DFT-PBE run on Cs2PtP2 in Cmcm finished: energy above the convex hull of competing phases = 258 meV atom⁻¹, atomisation energy per atom = 3.09 eV per atom, Fermi-level density of states = 0.88 per eV per atom
r2SCAN+rVV10 run on Ta3NiSe in P4/nmm, no. 129 finished: energy above the convex hull of competing phases = 86 meV atom⁻¹, Fermi-level density of states = 0.47 per eV per atom
r2SCAN+U run on Ba4MnO5 in P-1 finished: energy above the convex hull of competing phases = 46 meV atom⁻¹
DFT-r2SCAN run on Cu6NiS7 in P3m1, no. 156 finished: energy above the convex hull of competing phases = 15 meV atom⁻¹, atomisation energy per atom = 3.79 eV per atom, Fermi-level density of states = 0.61 per eV per atom
r2SCAN+U run on Cr2O3F in P1, no. 1 finished: energy above the convex hull of competing phases = 31 meV atom⁻¹
DFT-r2SCAN run on Fe4BeP in I422, no. 97 finished: energy above the convex hull of competing phases = -6 meV atom⁻¹, Fermi-level density of states = 0.42 per eV per atom
r2SCAN+rVV10 run on RhTeI in P6_3mc, no. 186 finished: energy above the convex hull of competing phases = 23 meV atom⁻¹
r2SCAN+rVV10 run on Cu5Ti2I13 in P1, no. 1 finished: energy above the convex hull of competing phases = 26 meV atom⁻¹
r2SCAN+U run on Ni2OF3 in Amm2, no. 38 finished: energy above the convex hull of competing phases = 100 meV atom⁻¹
r2SCAN+rVV10 run on Hf3Zr2CoSb3 in P6_3/mcm, no. 193 finished: energy above the convex hull of competing phases = 65 meV atom⁻¹, Fermi-level density of states = 0.55 per eV per atom
LAK run on Na5ZnSiP in P-6m2, no. 187 finished: energy above the convex hull of competing phases = 66 meV atom⁻¹
r2SCAN+rVV10 run on K3As2F9 in R32 finished: energy above the convex hull of competing phases = 172 meV atom⁻¹
DFT-PBE run on Ge4Te2SeS in P1, no. 1 finished: energy above the convex hull of competing phases = 24 meV atom⁻¹
DFT-r2SCAN run on VCoNi5 in Cm, no. 8 finished: energy above the convex hull of competing phases = 48 meV atom⁻¹, atomisation energy per atom = 4.75 eV per atom, Fermi-level density of states = 0.83 per eV per atom
r2SCAN+rVV10 run on NaAgHgO2 in Cc, no. 9 finished: energy above the convex hull of competing phases = 51 meV atom⁻¹
r2SCANh run on LaBiO2Cl2 in Pmma, no. 51 finished: energy above the convex hull of competing phases = -15 meV atom⁻¹
DFT-HSE06 run on CaBe(CO3)2 in C222_1, no. 20 finished: energy above the convex hull of competing phases = 12 meV atom⁻¹
DFT-r2SCAN run on Ca3Zn5Ge in Imm2, no. 44 finished: energy above the convex hull of competing phases = 30 meV atom⁻¹, Fermi-level density of states = 0.48 per eV per atom
DFT-r2SCAN run on ThMgSi in I4/mmm finished: energy above the convex hull of competing phases = -30 meV atom⁻¹
r2SCAN+U run on Tl3MoBr5 in C2/m finished: energy above the convex hull of competing phases = 38 meV atom⁻¹
DFT-r2SCAN run on LiLaTiO4 in Ama2, no. 40 finished: energy above the convex hull of competing phases = 71 meV atom⁻¹
DFT-r2SCAN run on Li2MnO2 in I212121 finished: energy above the convex hull of competing phases = 35 meV atom⁻¹
DFT-r2SCAN run on RbBF4 in I-4, no. 82 finished: energy above the convex hull of competing phases = 28 meV atom⁻¹
r2SCAN+rVV10 run on TlLaTe2 in Fm-3m, no. 225 finished: energy above the convex hull of competing phases = 130 meV atom⁻¹